Simulation summary

rVV10 run on Sn2ZrF8 in C2/m, Bi substituting for Sn, 1 in 6 finished: net spin moment of the cell = 1 μB